First-principles data

Compound	Symmetry	Theory	Result	experiment
orthorhombic CaH4N12P6	Cmce, no. 64	r2SCAN meta-GGA	energy above hull 0.0 meV/atom; cohesive energy 4.56 eV/atom; density 2.80 g/cm³	-
C2/c ferrous metasilicate clinopyroxene	-	r2SCAN+U	energy above hull 3 meV/atom; density 3.93 g/cm³	FeSiO3 (ferrosilite (orthorhombic pyroxene), Pbca): density 4.002 g/cm³ (single crystal, 298 K)